{"compound": "B2 IrAl", "space_group": "Pm-3m", "system": "Li-for-Al substitution (Li(Al)), 1 out of 16", "method": "DFT-PBEsol", "substitution energy E_sub [eV]": 0.11}
{"compound": "YCu3Se3", "space_group": "R-3", "system": "Ni substituting for Cu, 1 in 12", "method": "PET-OMat-S (machine-learned potential)", "substitution energy E_sub [eV]": 0.43}